Simulation summary

- ThCe2Ba3As6 in #12: r²SCAN+rVV10 formation energy per atom -1.52 eV atom⁻¹